gadolinium gallium aluminum oxide GdGa2AlO6 (Cm), in the InGa2AlO6 lattice; PBEsol; electron effective mass m*: 0.35 m_e
magnesium zinc oxide Mg3Zn4O7 (Imm2); PBEsol; electron effective mass m*: 0.25 m_e
orthorhombic perovskite BaTiO3; SCAN; electron effective mass m*: 0.75 m_e; vs experiment: BaTiO3 (P4mm): electron mass = 6.5 m_e
indium gallium oxide InGaO3 (R3c), +1.5% biaxial strain parallel to (0001); PBEsol; electron effective mass m*: 0.17 m_e
strontium bismuth niobium oxide Sr2BiNbO6 (I4/m), at p = 7.5 GPa; PBEsol; electron effective mass m*: 0.58 m_e
barium calcium titanium oxide BaCaTi2O6 (Amm2), in the BaSrTi2O6 lattice; PBE+U; electron effective mass m*: 0.82 m_e
MnGeO3 ilmenite, under uniaxial strain of -2% in the [0001] direction; PBEsol; electron effective mass m*: 0.31 m_e
indium aluminum sulfide InAlS3 (P63/mmc); PBE; electron effective mass m*: 0.14 m_e
Zn2Sn2P3As (C2), +2% biaxial strain parallel to (010); PBEsol+U; electron effective mass m*: 0.06 m_e
MgZn3Cd2O6 (Cm), -1% biaxial strain in the (100) plane; PW91; electron effective mass m*: 0.14 m_e
Al2AsSb (R3m); PBE; electron effective mass m*: 0.09 m_e
GeSi11 (C2); GFN1-xTB (tight binding); electron effective mass m*: 0.37 m_e
indium gallium oxide InGa3O6 (Cm); vdW-DF2; electron effective mass m*: 0.17 m_e
Mo4S3Te5 (Cm), under uniaxial strain of -3.6% in the [010] direction; optB88-vdW; electron effective mass m*: 0.67 m_e
titanium oxide TiO2 (Pnma), +3% biaxial strain parallel to (001); GFN1-xTB (tight binding) (remark: doubtful: it relaxed to a cell whose proportions differ from the given one's by over 8%); electron effective mass m*: 2.32 m_e; vs experiment: unstrained TiO2 (anatase, I41/amd): electron mass = 1 m_e (approximate)
lanthanum scandium tantalum oxide LaScTa2O8 (P2); PBEsol (remark: doubtful); electron effective mass m*: 2.38 m_e
yttrium scandium aluminum nitride YScAlN3 (Imm2), at p = 12 GPa; SCAN (remark: doubtful); electron effective mass m*: 0.30 m_e
SbI3 (P63), -3.6% [11-20] uniaxial strain, lateral dimensions fixed; GLLB-SC; electron effective mass m*: 0.46 m_e
CdHgZnTe3 (P3m1); r2SCAN; electron effective mass m*: 0.06 m_e
BaCdN2C2S2Cl2 (Pm), in the BaPbN2C2S2Cl2 lattice; PBEsol (remark: doubtful); electron effective mass m*: 0.84 m_e
Pb2P2S7 (C2), under uniaxial strain of +0.5% in the [001] direction; mBJ (remark: doubtful); electron effective mass m*: 0.75 m_e
barium calcium magnesium phosphide BaCaMg4P4 (P2/m), +3% biaxial strain parallel to (100); GLLB-SC; electron effective mass m*: 0.40 m_e
PbSi2C3 (Imm2), +2.4% [010] uniaxial strain, lateral dimensions fixed; mBJ; electron effective mass m*: 0.32 m_e
BaGaBO3H2 (P63/m); PBEsol; electron effective mass m*: 0.64 m_e
Tl2TeCl6 (Fm-3m), +2% [001] uniaxial strain, lateral dimensions fixed; PBEsol; electron effective mass m*: 0.45 m_e
cadmium zinc oxide CdZn3O4 (P-43m); LDA (remark: doubtful: the gap is so narrow that the bands may be inverted); electron effective mass m*: 0.06 m_e
cubic CsPbBr3; PW91; electron effective mass m*: 0.22 m_e
scandium yttrium gallium nitride Sc3YGa2N6 (Cm), in the Sc3YAl2N6 lattice; PBE; electron effective mass m*: 0.30 m_e
Lu2ScAlO6 (I4/m); PBEsol; electron effective mass m*: 0.92 m_e
monoclinic NaOH, -1% biaxial strain parallel to (001); r2SCAN; electron effective mass m*: 0.51 m_e
Ga2Al3P2As3 (Cm); PBEsol (remark: doubtful); electron effective mass m*: 0.33 m_e
ZnGa6SiN8 (P-42m); PBEsol; electron effective mass m*: 0.19 m_e